First-principles data

[r²SCAN] SZn in P3m1, No. 156: highest phonon frequency = 343 cm-1, highest longitudinal phonon frequency at gamma = 343 cm-1, mean phonon frequency = 213 cm-1, Debye temperature of the mean phonon frequency = 409 K, widest phonon gap = 62 cm-1, zero point energy = 39.7 meV/atom [experiment: SZn (phase not stated): Debye temperature 315 K; SZn (β, F-43m): zone-centre LO phonon 352 cm⁻¹]
[r²SCAN] AgLaOSe in P4/nmm, No. 129, temperature: 300 K: lattice thermal conductivity = 1.8 W/(m K), isotopically pure lattice thermal conductivity = 1.8 W/(m K), lattice thermal conductivity in 100 nm grains = 1.6 W/(m K), lattice thermal diffusivity = 0.93 mm²/s, isochoric heat capacity = 1.91 MJ/(m³ K), heat capacity weighted anharmonic linewidth percent of frequency = 7.0
[HSE06] CsLaNb2O7 in P4/mmm: electronic permittivity = 3.97, refractive index = 1.99, birefringence = 0.100, reflectance below the gap = 0.110, electronic polarisability = 20.5 Å³ per formula unit
[r2SCAN + SOC] FMo2O7Sc in P2/c, No. 13, mobile holes (h⁺): highest power factor over relaxation time (300 K) = 12 ×10¹⁰ W/(m K² s), highest power factor over relaxation time (600 K) = 29 ×10¹⁰ W/(m K² s), highest power factor over relaxation time (900 K) = 42 ×10¹⁰ W/(m K² s)
[r²SCAN] Bi2MgO4 in P42/mbc, No. 135: highest polar longitudinal frequency = 686 cm-1
[r²SCAN] Pb2CrO5 in C2/m: rms displacement along one axis at 0 K (Pb) = 0.038 Å, rms displacement along one axis at 0 K (Cr) = 0.045 Å, rms displacement along one axis at 0 K (O) = 0.073 Å
[r²SCAN] Ga2O5P in P-1, No. 2, temperature: 300 K: lattice thermal conductivity (a) = 3.1 W/(m K), lattice thermal conductivity (b) = 2.3 W/(m K), lattice thermal conductivity (c) = 2.8 W/(m K)
[HSE06 + SOC] Ag2GeSeTe2 in Cmc21, No. 36: undoped conductivity over relaxation time (300 K) = 7.7e-05 ×10¹⁸ per Ω m s, undoped conductivity over relaxation time (600 K) = 0.033 ×10¹⁸ per Ω m s, undoped conductivity over relaxation time (900 K) = 0.26 ×10¹⁸ per Ω m s
[r²SCAN] Ca3O6RhSc in R-3c, No. 167: mean on site force constant (Ca) = 117 N/m, mean on site force constant (Sc) = 282 N/m, mean on site force constant (Rh) = 582 N/m, mean on site force constant (O) = 178 N/m
[HSE06 + SOC] SSn in P-1, No. 2: undoped Seebeck coefficient (600 K) = -197 μV/K, undoped Seebeck coefficient (900 K) = -188 μV/K
[HSE06 + SOC] Ba2FInO3 in P4/nmm, No. 129, n-type conduction: highest power factor over relaxation time (with a coefficient of at least 100 microvolt per K, 600 K) = 7.9 ×10¹⁰ W/(m K² s)
[r²SCAN] CuGaSSe in I212121, No. 24 (remark: signs depend on the cell's orientation): piezoelectric stress coefficient (e14) = 0.03 C/m², piezoelectric stress coefficient (e25) = 0.00 C/m², piezoelectric stress coefficient (e36) = 0.03 C/m²